crystal, case, theory, remark, Φn(top interface) − Φn(stoichiometric top interface) [eV]
short-circuited W(110)/ZrO2(001)/W(110) capacitor with a polar Pca2_1 film, "8 cation planes thick, bcc W strained to fit the film, abrupt single-domain model, polarization counted from cubic fluorite, with 1/2 F added for each outermost cation at its top interface, polarized toward the top interface", TASK on r2SCAN+rVV10 geometries, not checked against measurements, -0.21
short-circuited RuAl(110)/Hf0.5Zr0.5O2(001)/RuAl(110) capacitor with a ferroelectric Pca2_1 film, "8 cation planes thick, ordered alloy, CsCl-type RuAl strained to fit the film, abrupt single-domain model, polarization counted from cubic fluorite, with 1/2 O added for each outermost cation at its top interface, polarized away from the top interface", r2SCAN+rVV10, not checked against measurements, 0.02
ferroelectric o-phase (Pca21) Hf0.5Zr0.5O2 (001) layer between two grounded Ti-terminated TiN (111) contacts, "8 cation planes thick, ordered alloy, rock-salt TiN strained to fit the film, abrupt single-domain model, polarization counted from cubic fluorite, with Y in place of all the outermost cations and 1/2 O removed for each outermost cation at its top interface, polarized toward the top interface", PBEsol on r2SCAN+rVV10 geometries, not checked against measurements; the reference film became distorted at an interface, 0.13